First-principles data

According to r2SCAN+rVV10, the reaction HfCl4 → HfCl3* + Cl* at a full inhibitor layer of aniline (bound by aniline + OH* → C6H6N* + H2O; 4.3 per nm²) on a-InGaZnO4 (6.9 OH/nm²) (surface cell area 1.16 nm²) (remark: an unconfirmed saddle; one patch of a glass that a learned potential made; the slab has a lower form) has a reacting Hf-O distance at the transition state of 2.12 Å, a reacting Cl-Ga distance at the transition state of 2.77 Å, a reacting Hf-Cl distance at the transition state of 3.32 Å and a reacting O-Ga distance at the transition state of 1.94 Å.
According to r2SCAN+rVV10, the reaction [C4H7O2]* + Hf(NMe2)4 → NMe2* + [C4H7O2]Hf(NMe2)3 (Hf(NMe2)4 = tetrakis(dimethylamido)hafnium) at a full inhibitor layer of butanoic acid (bound by nPrCOOH + OH* → C4H7O2* + H2O; 3.4 per nm²), less one molecule per cell, on amorphous SiO2 with 4.1 OH per nm² (1.45 nm² cell) (remark: an unconfirmed saddle; one patch of a glass that a learned potential made; the slab has a lower form) has a reacting Hf-O distance at the transition state of 3.21 Å, a reacting N-Si distance at the transition state of 2.95 Å, a reacting Hf-N distance at the transition state of 2.20 Å and a reacting O-Si distance at the transition state of 1.96 Å.
At the r2SCAN+rVV10 level, the reaction Hf(OtBu)4 → Hf(OtBu)3* + OtBu* (Hf(OtBu)4 = tetrakis(tert-butoxo)hafnium) at a full inhibitor layer of acetylacetone (enol) (bound by Hacac → C5H7O2* + ½ H2; 2.7 per nm²), less one molecule per cell, on bare Cu(111) (1.48 nm² cell) (remark: an unconfirmed saddle; the inhibitors move aside, over an unknown barrier) shows a reacting Hf-O distance at the transition state of 3.20 Å, a reacting Hf-Cu distance at the transition state of 4.73 Å and a reacting O-Cu distance at the transition state of 3.39 Å.
At the r2SCAN+rVV10 level, the reaction HfCl4 → HfCl3* + Cl* at a full inhibitor layer of butylphosphonic acid (bound by BuPO3H2 + OH* → PC4H10O3* + H2O; 3.3 per nm²), less one molecule per cell, on a-HfO2 (6.7 OH/nm²) (surface cell area 1.19 nm²) (remark: an unconfirmed saddle; one patch of a glass that a learned potential made) shows a reacting Hf-O distance at the transition state of 2.27 Å, a reacting Cl-Hf distance at the transition state (shorter of two) of 2.55 Å and a reacting Cl-Hf distance at the transition state (longer of two) of 3.92 Å.
At the r2SCAN+rVV10 level, the reaction [C2H3O2]* + Hf(NMe2)4 → NMe2* + [C2H3O2]Hf(NMe2)3* (Hf(NMe2)4 = tetrakis(dimethylamido)hafnium) at a full inhibitor layer of acetic acid (bound by AcOH + OH* → C2H3O2* + H2O; 4.1 per nm²) on a-TiO2 (4.1 OH/nm²) (surface cell area 1.46 nm²) (remark: an unconfirmed saddle; one patch of a glass that a learned potential made) shows a reacting Hf-O distance at the transition state of 2.92 Å, a reacting N-Ti distance at the transition state of 2.92 Å, a reacting Hf-N distance at the transition state of 2.11 Å and a reacting O-Ti distance at the transition state of 2.17 Å.
At the r2SCAN+rVV10 level, the reaction [C2H3O2]* + HfCl4 → Cl* + [C2H3O2]HfCl3* at a full inhibitor layer of acetic acid (bound by AcOH + OH* → C2H3O2* + H2O; 5.4 per nm²) on a-Al2O3 (7.2 OH/nm²) (surface cell area 1.11 nm²) (remark: one patch of a glass that a learned potential made; the reference layer relaxed to a lower form; the slab has a lower form) shows a reacting Hf-O distance at the transition state of 2.32 Å, a reacting Cl-Al distance at the transition state of 2.44 Å and a reacting Hf-Cl distance at the transition state of 3.35 Å.